First-principles data

TiNbAlN (P-6m2)
functional: r2SCAN
density of states within about 0.4 eV of the Fermi energy: 0.429 states/eV per atom

Z phase (NbCrN), neutral nitrogen self-interstitial, 24-atom cell
functional: HSE12
density of states within about 0.4 eV of the Fermi energy: 0.233 states/eV per atom

Hf2PdCu2 (101) (P4/mbm), 12.3 Å film
functional: HSE06
remark: doubtful: it includes the strain energy of another functional's geometry
surface energy γ: 1.82 J/m2

B2 CoFe (Pm-3m), As substituting for Fe, 1 in 16
functional: r2SCAN
energy of substitution: 0.48 eV

TiIr2In (P4/mmm), (110) surface, 10.5 Å film
functional: r2SCAN+rVV10
density of states within about 0.2 eV of the Fermi energy: 0.550 states/eV per atom

TiNbRu3Al (Amm2)
functional: vdW-DF-cx
density of states within about 0.2 eV of the Fermi energy: 0.208 states/eV per atom

BaHfS3 (R-3c), neutral barium vacancy, 30-atom cell, from the pure elements
functional: r2SCAN
defect formation energy: 8.00 eV

TiHf2NbO8 (Cmmm)
functional: r2SCAN
net spin moment: 0.08 μ_B/atom